According to r²SCAN, RuRh4Ni5 [P3m1] (+1.5% biaxial strain in the (0001) plane) has a strain normal to the (0001) plane of -1.121 %. According to rSCAN, tetragonal Rb₂SCl₄ [I4/mmm] has an electron effective mass of 0.93 electron masses. At the rev-vdW-DF2 level, 1T-VTe₂ (+1% uniaxial strain along [0001]) shows a density of states within about 0.2 eV of the Fermi level of 0.733 states/eV per atom, a mean Fermi velocity of 2.884 10⁵ m/s, a spin polarisation near the Fermi level of 4.54 %, a largest spin moment on one atom of 0.778 μB, a magnetocrystalline anisotropy per volume (positive for an easy axis) of -1.305 MJ/m³ and an orbital moment of the most magnetic element of -0.010 μB. At the HSE06+D3(BJ) level, trigonal TiSn₂NbSe₈ [P3m1] (-2% biaxial strain in the (0001) plane) shows a calculated band gap of 0.0 eV. According to PET-MAD-S 1.6 (machine-learned potential), InB4P5 [R3m] has a formation energy of -0.2 eV per atom. According to HSE06+D3, monoclinic C₇H₅N [Pc] has a calculated smallest direct gap of 4.650 eV and a hole mass (harmonic mean over directions) of 5.788 m_e. According to r2SCAN+rVV10, orthorhombic SiTe [Cmc2₁] (started as P21) has a shear modulus (Hill average) of 18.37 GPa, a Young's modulus (Hill average) of 45.30 GPa, an energy relative to the Cmc21 structure of -0.060 meV/atom and a Poisson's ratio (Hill average) of 0.233. At the BLYP level, tetragonal LaOs₂Cd₂C [P4/mmm] (remark: doubtful: it includes the strain energy of another functional's geometry) shows a formation energy of 0.0 eV per atom. According to r²SCAN, rhombohedral In₄Ga₃P₃As₄ [R3m] (at 6 GPa) has a volume of 23 Å³ per atom. According to HISS, hexagonal Ni₅Cu [P6̄m2] has a calculated band gap of 0.0 eV. According to PET-OMat-S (machine-learned potential), tetragonal CsAg₂PS₄ [I4̄2m] has a volume of 25 Å³ per atom. At the r²SCAN level, monoclinic TiPdAu₆ [C2/m] (+2% uniaxial strain along [100]) shows a lattice constant a of 9.170 Å, a lattice constant b of 4.036 Å, a lattice constant c of 8.295 Å, a density of 16.35 g/cm³, a mean distance to the nearest neighbour of 2.842 Å and a shortest distance from Ti to its first shell of neighbours of 2.846 Å. According to r²SCAN, hexagonal GaB₂As₃ [P6₃mc] (remark: doubtful: the gap is so narrow that the bands may be crossed or inverted) has a calculated band gap of 0.1 eV. According to r²SCAN, K2I3Br [C2/m] has an electron effective mass of 0.83 electron masses. At the HSE06 level, wurtzite-stannite Ag₂HgSnSe₄ (+3% uniaxial strain along [010]) shows a calculated band gap of 0.5 eV. At the HSE06 level, tetragonal Zn₄Sb₂S [I4/mmm] (remark: doubtful: it includes the strain energy of another functional's geometry) shows a formation energy of 0.1 eV per atom.